Within r2SCAN ΔSCF on r2SCAN+rVV10 geometries, a surface Ru atom (bonded to 9 Ru, and to Cl of the adsorbate; 1.2 Å below the adsorbate-free surface's top heavy atom; one of 3 alike) beside reacted WOCl4 (split into Cl3OW (on O and Ru) and Cl (on Ru)) on Ru(0001) surface with a 1/4 ML p(2×2) oxygen adlayer in hcp hollow sites (areal coverage of 0.99 per square nanometer) (remark: its lab check passed, but had no case like this; other products may be lower) is found to have a BE(Ru 3d5/2) relative to the Fermi edge with single-line experimental calibration of 279.65 eV, a Ru 3d5/2 chemical shift referenced to the substrate's own Ru 3d5/2 line of -0.34 eV, an initial-state component of the Ru 3d5/2 binding energy shift with respect to the substrate line of -0.32 eV and a final-state (screening) contribution to the Ru 3d5/2 binding energy shift from the substrate line of -0.02 eV.